DFT results

| formula | space group | system | functional | remark | result |
|---|---|---|---|---|---|
| orthorhombic TaNbCTe(100) surface | Imm2 | t_film = 8.0 Å | DFT-PBE | - | density of states within about 0.2 eV of the Fermi level 0.527 states/eV per atom |
| trigonal lanthanum yttriate (LaYO₃) | P3̄m1 | (112̄0) facet, t_film = 3.8 Å | DFT (LDA) | - | electron affinity 1.78 eV |
| trigonal ZrTa₂C₃(101̄0) surface | P3̄m1 | t_film = 5.5 Å | PET-OMAD-S (machine-learned potential) | - | surface energy 4.00 J/m2 |
| trigonal GaAl₃As₄ | P3̄m1 | - | DFT-PBEsol | - | density of states within about 0.2 eV of the Fermi level 0.297 states/eV per atom |
| diaspore (HAlO₂) | Pnma | (010) facet, t_film = 4.3 Å | DFT-PBEsol | - | distance between the film's outermost nuclei 5.014 Å; shortest distance between two atoms 0.985 Å |
| sillimanite (Al2SiO5) | Pnma | neutral O vacancy (next to 1 Al and 1 Si), 32-atom cell | DFT-r2SCAN | - | mean outward shift of the defect site's first shell of neighbours -0.274 Å; largest shift of a host atom 0.285 Å |
| orthorhombic Ti₂SnGeO₈(010) surface | Immm | t_film = 9.8 Å | DFT-r2SCAN | - | electron affinity 6.27 eV |
| platinum (Pt) | - | (001) facet, t_film = 6.0 Å | DFT-PBE | - | mean distance to the nearest neighbour 2.763 Å; distance between the film's outermost nuclei 3.849 Å; shortest distance between two atoms 2.763 Å |
| hexagonal Zn₃SSe₂ | P6₃mc | - | HSE06@PBE | - | calculated widest gap near the Fermi level 2.299 eV; calculated gap between filled and empty levels 2.299 eV |
| monoclinic TiTaNb₃Ru₅ | Pm | - | DFT-PBE | - | lattice constant a 6.939 Å; lattice constant b 3.099 Å; lattice constant c 7.320 Å |
| thenardite (anhydrous sodium sulfate) | - | (001) facet, t_film = 9.4 Å | DFT-PBE | - | surface energy 0.29 J/m2 |
| rhombohedral WSSe | R3m | atomically thin sheet, 1-layer | LDA+SOC | doubtful | electron affinity 4.38 eV |